Simulation summary

formula & case & functional & remark & stable charge across the gap of amorphous In2O3 [e] \\
\hline
carbon substituting for oxygen together with added hydrogen near the amorphous HfO₂/amorphous In₂O₃ interface & distance from interface 1 into the amorphous In₂O₃: 6.4 Å & DFT-HSE06 & one site in one model; shallow levels aren't counted; includes a wider rearrangement of the stack & 7 \\